Calculated properties

PET-OMat-S (machine-learned potential) run on In5N3As2 (space group R-3m, rhombohedral) finished: elastic stiffness coefficient c44 = 48.15 GPa, Voigt-Reuss-Hill Poisson ratio ν_VRH = 0.344, polycrystalline longitudinal elastic wave velocity v_l = 4.350 km s⁻¹, transverse elastic wave velocity in the polycrystal = 2.121 km s⁻¹, Debye temperature (elastic) = 275.6 K